{"formula": "trigonal ScCu2GaO4", "sg": "P-3m1", "case": "-1.5% equibiaxial strain in (0001)", "xc": "PBEsol+U", "theoretical minimum direct band gap [eV]": 1.914}
{"formula": "rhombohedral Ag3Cu3Al2", "sg": "R-3m", "case": "-2.4% equibiaxial strain in (0001)", "xc": "GGA-PBEsol", "strain perpendicular to the (0001) plane [%]": 2.005}